{"formula": "amorphous Ga-Zn oxide (Ga:Zn = 1:1)", "case": "O atom (neighbours Ga at 1.75 Å (which has 3 O), Ga at 1.78 Å (4 O); 3.68 Å from the defect) at an O vacancy holding one H (charge 0; as H on metal; the missing O was bonded to 2 Ga and 2 Zn; nearest metals Zn at 1.9 Å, Ga at 2.1 Å, Ga at 2.1 Å, Zn at 2.3 Å and Zn at 3.2 Å)", "xc": "LAK on r²SCAN geometries", "remark": "a learned potential made the glass; this form is never the stable one in HSE06", "l = 0 component of the spin population in the atom's PAW augmentation sphere [electrons]": 0.004, "p contribution to the atom's net spin in its projector augmented-wave (PAW) sphere [electrons]": 0.138}
{"formula": "bare rutile SnO2(110)", "case": "surface O atom (bonded to 3 Sn, and to Hf of the adsorbate; 1.3 Å below the adsorbate-free surface's top heavy atom) beside the adsorbed product of the step HfCl4 → HfCl3* + Cl*, coverage 0.78 per nm²", "xc": "HSE06 ΔSCF on r²SCAN+rVV10 geometries", "remark": "its lab check passed, but had no case like this; the product may have lower forms", "O 1s core-level binding energy (CLBE, from the surface's pre-adsorption vacuum level, aligned to one measured peak) [eV]": 537.50, "O 1s binding energy shift relative to the substrate peak [eV]": 0.50}